First-principles data

compound, case, functional, remark, core-level Y 3d binding-energy shift (relative to the same site in the perfect crystal) [eV], core-level Y 3d binding-energy shift (relative to the mean over Y's sites in the perfect crystal) [eV], initial-state part of the Y 3d shift (relative to the same site in the perfect crystal) [eV], final-state (screening) part of the Y 3d shift (relative to the same site in the perfect crystal) [eV]
cubic O3Y2, "O vacancy complexed with a Hf dopant on an Y site (V_O–Hf_Y), charge +1, on the Y site with 6 O at 2.25 to 2.33 Å, atom: Y with 5 O at 2.22 to 2.32 Å, 2.3 Å from the defect", r²SCAN ΔSCF, "such values missed their lab check, which had only other elements", -0.01, -0.04, 0.34, -0.35